Simulation summary

[HSE06] InZnRh2 [#123], -2% biaxial strain in the (110) plane (remark: without LO-TO splitting): highest zone-center phonon = 233 cm⁻¹
[MACE-MPA-0+D3(BJ) (machine-learned potential)] ZnBeI3Br [#1] (remark: without LO-TO splitting): highest zone-center phonon = 458 cm⁻¹
[r²SCAN] In2Se [#164], -0.5% biaxial strain in the (11-20) plane (remark: without LO-TO splitting): highest zone-center phonon = 126 cm⁻¹
[AM05] Li2SiN2 [#139] (remark: without LO-TO splitting): highest zone-center phonon = 1230 cm⁻¹
[HSE06+D3] Be2F3I [#8] (remark: without LO-TO splitting): highest zone-center phonon = 1030 cm⁻¹
[r²SCAN] LaPd5Al2 [I4/mmm] (remark: without LO-TO splitting): highest zone-center phonon = 324 cm⁻¹
[HSE06] Zn2CsBO3Cl2 [#155], -1.5% biaxial strain in the (0001) plane (remark: without LO-TO splitting): highest zone-center phonon = 1297 cm⁻¹
[PBEsol] CaSbN [#11] (remark: without LO-TO splitting): highest zone-center phonon = 619 cm⁻¹
[PBEsol] NiAuAg2 [R3m] (remark: without LO-TO splitting): highest zone-center phonon = 237 cm⁻¹
[N12-SX] Sr2PtH4 [I4/mmm] (remark: without LO-TO splitting): highest zone-center phonon = 2088 cm⁻¹
[HSE06] L12 Pt3Sn [Pm-3m] (remark: without LO-TO splitting): highest zone-center phonon = 175 cm⁻¹
[LDA] InSiS3 [#162] (remark: without LO-TO splitting): highest zone-center phonon = 573 cm⁻¹
[r²SCAN] GaInSc2O6 [#164], -2% uniaxial strain along [0001] (remark: without LO-TO splitting): highest zone-center phonon = 675 cm⁻¹
[PBEsol] NiPtCo2Fe2 [#123] (remark: without LO-TO splitting): highest zone-center phonon = 293 cm⁻¹
[PET-OMat-S (machine-learned potential)] PdPtNb2 [#139] (remark: without LO-TO splitting): highest zone-center phonon = 228 cm⁻¹
[HSE06] GaRuSr2 [#160], -1.5% biaxial strain in the (0001) plane (remark: without LO-TO splitting): highest zone-center phonon = 266 cm⁻¹
[PET-MAD-S 1.6 (machine-learned potential)] Mo5Nb3 [#99] (remark: without LO-TO splitting): highest zone-center phonon = 237 cm⁻¹
[PET-OMAD-S (machine-learned potential)] SnZr6Al [#187] (remark: without LO-TO splitting): highest zone-center phonon = 254 cm⁻¹
[r²SCAN] Sn2Ge2SSe3 [#160], +1.5% uniaxial strain along [11-20], other dimensions held (remark: without LO-TO splitting): highest zone-center phonon = 238 cm⁻¹
[MACE-MPA-0+D3(BJ) (machine-learned potential)] SrBaTe2O6 [#148] (remark: without LO-TO splitting): highest zone-center phonon = 678 cm⁻¹
[PBEsol] YLaO3 [#148] (remark: without LO-TO splitting): highest zone-center phonon = 547 cm⁻¹
[r²SCAN] Mg3BeSe2Te2 [#25] (remark: without LO-TO splitting): highest zone-center phonon = 454 cm⁻¹
[HSE06] CuAlSnSe4 [I-4], +2% biaxial strain in the (001) plane, other dimensions held (remark: without LO-TO splitting): highest zone-center phonon = 341 cm⁻¹
[PBEsol] AgAsS [Pnma] (remark: without LO-TO splitting): highest zone-center phonon = 381 cm⁻¹
[GAM] ScGaAl2N4 [Pmm2] (remark: without LO-TO splitting): highest zone-center phonon = 681 cm⁻¹
[PET-OMat-S (machine-learned potential)] Al2CTe [I-42d] (remark: without LO-TO splitting): highest zone-center phonon = 694 cm⁻¹
[MACE-MPA-0 (machine-learned potential)] CdSb2 [#98], -1.5% biaxial strain in the (110) plane (remark: without LO-TO splitting): highest zone-center phonon = 153 cm⁻¹
[HSE06] NiPt3Cu8 [P-3m1] (remark: without LO-TO splitting): highest zone-center phonon = 241 cm⁻¹
[r²SCAN] Mg3N2 [#167], -1% uniaxial strain along [0001] (remark: without LO-TO splitting): highest zone-center phonon = 575 cm⁻¹
[HSE06] Bi2CdSr2 [#36] (remark: without LO-TO splitting): highest zone-center phonon = 143 cm⁻¹
[r²SCAN] BeKSb [#187] (remark: without LO-TO splitting): highest zone-center phonon = 502 cm⁻¹
[PBEsol] SrCa2LaRh [P4/mmm] (remark: without LO-TO splitting): highest zone-center phonon = 195 cm⁻¹